With r2SCAN with HSE06's shift, we obtain for amorphous Ag–Ge–Si–Te (13 at.% Ag, 10 at.% Ge, 46 at.% Si and 31 at.% Te) (remark: a learned potential made the glass; this method failed a lab check: Tauc gap, between like materials) a calculated optical gap E_opt from Tauc extrapolation of 0.385 eV.